Computed values

## GaZr$_3$N$_2$ (space group P6$_3$/mmc, hexagonal)
DFT-r2SCAN results
average volume per atom: 14.7 Å3/atom

## fluorite-type NiSi$_2$
DFT-r2SCAN results
crystal elongation from the Wulff construction: 1
equilibrium morphology flatness: 1
average surface energy of the equilibrium crystal shape: 1.21 J m-2
ΔE$_f$ (5 nm particle): -0.227 eV/atom
sphericity of the equilibrium crystal shape: 0.95
{100} Wulff area fraction: 1.1 %